r2SCAN+U gives K2MnU3O11 (R-3c) a net magnetic moment μ of 0.3 μB per atom. r2SCAN meta-GGA gives NbCrAlC (P6_3mc, #186) a net magnetic moment μ of 0.0 μB per atom. r2SCAN+U predicts that CsRb2NpCl6 (P2_1/c, #14) has a net magnetic moment μ of 0.4 μB per atom. r2SCAN+U predicts that RbLiUBr6 (P-31c, #163) has a net magnetic moment μ of 0.2 μB per atom. r2SCAN meta-GGA gives Hf4CoCu3 (Pmm2) a net magnetic moment μ of 0.0 μB per atom. r2SCAN meta-GGA gives CuMnCrS4 (Imma) a net magnetic moment μ of 0.9 μB per atom. r2SCAN+rVV10 predicts that SrIn2PaCl8 (Pmmm, #47) has a net magnetic moment μ of 0.0 μB per atom. r2SCAN meta-GGA predicts that TiAu8Al2 (C2/m) has a net magnetic moment μ of 0.0 μB per atom. r2SCAN meta-GGA predicts that Fr2MnH5 (I4mm, #107) has a net magnetic moment μ of 0.0 μB per atom. r2SCAN meta-GGA predicts that Na3Mn2TaSe6 (C2/m) has a net magnetic moment μ of 0.0 μB per atom. r2SCAN meta-GGA gives Sc2WFe3 (P63/mmc) a net magnetic moment μ of 0.0 μB per atom. r2SCAN+rVV10 gives Ba2RhIn (Cm, #8) a net magnetic moment μ of 0.1 μB per atom.